Crystal; Symmetry; Case; Method; Distance between sodium and its closest atom in the bulk, charge +1 [Å]; Lowdin charge of Na, bulk defect in charge state +1 [e]
hexagonal gallium nitride; P63mc; Na_i at the core of the mixed threading dislocation with b = 1/3⟨11-23⟩, Burgers vector 1/3⟨11-23⟩, line along [0001], glide plane (1-100), lowest core structure found, one defect per 10.4 Å of line; r²SCAN; 2.13; 0.87